Simulation summary

Task: estimate the DFT (r2SCAN) result for NaSrFe2O6 in Fm-3m.
Answer: ΔE_f -1.82 eV/atom

Task: estimate the DFT (r2SCAN) result for Be3As2 in P-4m2, no. 115.
Answer: ΔE_f -0.16 eV/atom

Task: estimate the r²SCAN+rVV10 result for Rb2LiCoBr6 in P-3m1.
Answer: ΔE_f -1.36 eV/atom

Q: What does hybrid DFT (HSE06) give for BaRb2P2O7 in R-3m, no. 166?
A: The ΔE_f is -2.55 eV/atom.